Simulation summary

Compound, Symmetry, Case, Theory, Magnetic moment per atom [μB/atom]
CoZn₃N, "P4/mmm, tetragonal", +1% uniaxial strain along [001], DFT-PBEsol, 0.12